When InAlB2As4 in R3m is calculated with GGA-PBE, the formation energy is 0.1 eV/atom. We ran r²SCAN+D3(BJ) on SnZnO2 in P4/nmm (remark: doubtful: it includes the strain energy of another functional's geometry) and found that its formation energy is -1.4 eV/atom. When Sn2PI in Pmc21 is calculated with rev-vdW-DF2, the formation energy is -0.1 eV/atom. We ran GGA-PBE on CoRh in P-6m2, #187 and found that its formation energy is 0.0 eV/atom. We ran DFT-LDA on WHfSTe3 in P-3m1, #164 (remark: doubtful: it includes the strain energy of another functional's geometry) and found that its formation energy is -0.6 eV/atom. Measurements on ZnAu (Pm-3m) find a formation enthalpy of -46.1 kJ/mol, or -0.239 eV/atom (298 K). We ran GGA-PBEsol on B2 ZnAu and found that its formation energy is -0.2 eV/atom. We ran vdW-DF-cx on TaV3C4 in Cmmm, #65 (remark: doubtful: it includes the strain energy of another functional's geometry) and found that its formation energy is -0.6 eV/atom. We ran GGA-PBEsol on MgMn2Se3 in Cmcm, #63 (remark: doubtful: it includes the strain energy of another functional's geometry) and found that its formation energy is -0.7 eV/atom. We ran LAK on Sn2BiTaO6 in R-3, #148 and found that its formation energy is -1.9 eV/atom. We ran GGA-PBEsol on Y6ScAlN8 in C2/m and found that its formation energy is -1.7 eV/atom. We ran r2SCAN meta-GGA on monoclinic Nb6C5 in C2/m (remark: doubtful: it includes the strain energy of another functional's geometry) and found that its formation energy is -0.7 eV/atom. We ran GGA-PBEsol on Ba2NbPbO6 in P4/mmm, #123 and found that its formation energy is -2.4 eV/atom.